Computed values

- ISW [F-43m, No. 216]: DFT-r2SCAN volume 24 Å3/atom
- B2Be2Ta [I4/mmm, No. 139], compare: mixture: DFT (LDA) band gap calculated within the local density approximation 0.00 eV
- CsO8S2Sb [P1, No. 1]: r2SCAN+rVV10 E_f -1.6 eV atom⁻¹
- B2Na3O6Sc [Pnnm, No. 58]: GW (G₀W₀@r2SCAN) theoretical band gap E_g 6.0 eV
- BiCl3 [P-31c]: r2SCAN+D4 conduction-band effective mass 0.58 m0
- AlScSi [Cmcm, No. 63]: r2SCAN, for the best-conducting or the mean polarisation first plasmon energy E_p (best-conducting or mean polarisation) 16.23 eV
- AcO6Ra2Ta [R-3, No. 148]: DFT-HSE06 magnetic moment per atom 0.0 μB per atom
- BiHg2BeF7 [P1]: DFT-HSE06 optical permittivity ε_opt 2.93, frequency of the softest optical mode at the Brillouin-zone center 32 1/cm, maximum phonon frequency ω_max at Γ (with NAC) 867 1/cm
- LiTcN2 [P63/mmc], temperature: 300: DFT-r2SCAN largest eigenvalue of κ_lat (r2SCAN, phonon BTE, T = 300 K) 61.72 W m⁻¹ K⁻¹, r2SCAN phonon thermal conductivity κ_ph in the direction of poorest heat conduction at 300 K 6.91 W m⁻¹ K⁻¹, κ_L,max/κ_L,min (r2SCAN, 300 K) 8.9, κ_L (avg., isotopically pure, 300 K, r2SCAN-BTE) 44.23 W m⁻¹ K⁻¹, r2SCAN average phonon linewidth-to-frequency ratio at 300 K 1.2 %, off-diagonal fraction κ_OD/κ_L at 300 K (BTE, r2SCAN) 0.0 %
- AsCsF4O [P21/c, No. 14]: DFT-HSE06 theoretical minimum direct band gap 6.46 eV
- Ba2P [Fm-3m]: DFT-r2SCAN magnetic moment per atom 0.0 μB per atom
- Mg3In2N4 [C2]: DFT-r2SCAN volume 14 Å3/atom
- O3PbZr [R3c, No. 161]: DFT-r2SCAN ε_s 58 [measured: O3PbZr (Pbam): static permittivity = 200 (ceramic, at 1 MHz)]
- Nb2S4Zn [F-43m, No. 216]: DFT-r2SCAN maximum magnetic moment on an individual atom 0.23 Bohr magnetons, magnetization 0.00 T, modulus of the electron spin polarization P(E_F) 0.0 %, min(E_non-FM) − E_FM -9 meV per magnetic atom
- macedonite (O3PbTi): DFT-HSE06 theoretical band gap E_g 3.2 eV
- MnPdAs [P-62m]: DFT-r2SCAN mass density 8.11 g/cc, energy relative to competing phases 30 meV per atom, atomisation energy per atom 3.83 eV atom⁻¹, Fermi-level density of states 0.29 per eV per atom